DFT results

At the r2SCAN level, V6AlGe [Pm-3] shows a local magnetic moment on V of 0.29 μB.